| formula | symmetry | functional | result |
|---|---|---|---|
| Rb4FeS4 | P42/nmc | r²SCAN+rVV10 | saturation magnetization 0.17 T |
| Cs2F12ScV3 | R-3m | r²SCAN+U | plasma energy ħω_p 0.32 eV; RMS Fermi velocity 1.02 ×10⁵ m/s; ρ0 × λ 504 ×10⁻¹⁶ Ω m²; lowest Drude plasma frequency 0.01 eV; ωp,max 0.39 eV; ρλ product along the best axis 336 ×10⁻¹⁶ Ω m² |
| CoPd5 | P-62m | r²SCAN | theoretical density 11.3 g/cm³ |
| Cu3Fe4MgO12 | Im-3 | r²SCAN+U | real permittivity ε′ at 633 nm 4.3; imaginary relative permittivity (2nk) at 633 nm 6.3 |